Compound	System	Functional	Remark	O Bader charge (ground state) [e]	Final-state partial charge on O from Bader analysis, including the charge of the core hole [e]
α-cristobalite SiO2(101) with 4.9 single silanols per nm²	surface O atom (bonded to H and Si, and to Ir of the adsorbate; level with the adsorbate-free surface's top heavy atom) beside the adsorbed product of the step O-H* + Ir(EtCp)(cod) → O-Ir(cod)* + EtCpH (cod = 1,5-cyclooctadiene), coverage 0.61 per nm²	r2SCAN on r2SCAN+rVV10 geometries	the product may have lower forms	-1.38	-0.87